Computed values

WC gives alpha-elemental tin (Fd-3m, #227) (-2% uniaxial strain parallel to [110]) a computed energy band gap of 0.00 eV. In experiments on unstrained Sn (α, Fd-3m), the band gap is 0.0 eV (0 K).
B1WC predicts that NaAuS<sub>2</sub> (C2/m, #12) has a computed energy band gap of 0.89 eV.
HSE gives In<sub>3</sub>N<sub>2</sub>As (Cm, #8) a computed energy band gap of 0.00 eV.
HSEsol+SOC predicts that Ta6Cd3Ag (Amm2) has a computed energy band gap of 0.00 eV.
DD-r2SCANH gives Pb<sub>2</sub>Cd<sub>2</sub>SeTe<sub>3</sub> (Pm, #6) a computed energy band gap of 1.51 eV.
HSE predicts that SrZrP<sub>2</sub>O<sub>8</sub> (C2/m, #12) has a computed energy band gap of 5.91 eV.
LDA predicts that Mg4SSeTe2 (P3m1) has a computed energy band gap of 1.67 eV.
DD-r2SCANH predicts that Na<sub>2</sub>AlI<sub>3</sub> (Immm, #71) has a computed energy band gap of 2.99 eV.
DD-RSH-CAM gives K<sub>2</sub>CdGeTe<sub>4</sub> (I-4, #82) a computed energy band gap of 2.20 eV.
DSH gives Be<sub>2</sub>C<sub>3</sub> (Pnnm, #58) (+2.4% uniaxial strain parallel to [010]) a computed energy band gap of 1.95 eV.
HSE predicts that LuTaN<sub>2</sub>O (Pmc2<sub>1</sub>, #26) has a computed energy band gap of 2.54 eV.
HSE03 predicts that TaZr3C4 (Pm-3m) (on the lattice of TaTi3C4) has a computed energy band gap of 0.00 eV.
SCAN+rVV10 gives BaZnOSe (P6<sub>3</sub>mc, #186) a computed energy band gap of 2.46 eV.
HSE predicts that GaB<sub>2</sub>As<sub>3</sub> (P3m1, #156) (at the lattice parameters of GaB<sub>2</sub>P<sub>3</sub>) (remark: doubtful) has a computed energy band gap of 0.24 eV.
GGA-PBEsol gives Ti<sub>2</sub>MoAlN<sub>2</sub> (Imm2, #44) (pressurized to 8 GPa) a computed energy band gap of 0.00 eV.
MS1 predicts that K<sub>2</sub>TaBiO<sub>6</sub> (Fm-3m, #225) has a computed energy band gap of 0.70 eV.
HSEsol gives YHf<sub>2</sub>Rh<sub>3</sub> (P4/mmm, #123) a computed energy band gap of 0.00 eV.
DD-PBE0 predicts that PbGeTeO<sub>6</sub> (P312, #149) has a computed energy band gap of 4.15 eV.
HSE predicts that Zr3Sc2Zn (P4/mmm) has a computed energy band gap of 0.00 eV.
HSE predicts that Ca2AuP (Fm-3m) has a computed energy band gap of 0.64 eV.
HSE predicts that ScZrRuIr (F-43m) has a computed energy band gap of 0.00 eV.
HSE predicts that SnB<sub>2</sub>TiS<sub>6</sub> (R-3, #148) (+1% isotropic strain within the (0001) plane) has a computed energy band gap of 1.04 eV.
GGA-PBEsol predicts that Ba<sub>2</sub>ZrNbO<sub>6</sub> (Fm-3m, #225) (pressurized to 6 GPa) has a computed energy band gap of 0.00 eV.
r²SCAN predicts that InLa2 (I4/mmm) has a computed energy band gap of 0.00 eV.
r2SCAN0 gives Al₄GaInP₆ (P3m1, trigonal) a computed energy band gap of 2.81 eV.
vdW-DF3-opt2 gives GeSi5C2 (Amm2) a computed energy band gap of 0.00 eV.
r²SCAN gives Cu2CdSiSSe3 (Cm) a computed energy band gap of 0.92 eV.
GW (G₀W₀@HSE06) gives Sc<sub>3</sub>InGa<sub>2</sub>N<sub>6</sub> (P3m1, #156) a computed energy band gap of 1.76 eV.
HSE predicts that Ba<sub>4</sub>N<sub>2</sub>HBr (R-3m, #166) (-0.75% isotropic strain within the (0001) plane) has a computed energy band gap of 1.99 eV.
BLYP gives MgCdSi2As4 (I-4) a computed energy band gap of 0.58 eV.
rev-vdW-DF2 predicts that Hf<sub>4</sub>GeC<sub>2</sub>P (P-6m2, #187) has a computed energy band gap of 0.00 eV.
HISS gives Heusler MnRu<sub>2</sub>Sb a computed energy band gap of 0.00 eV.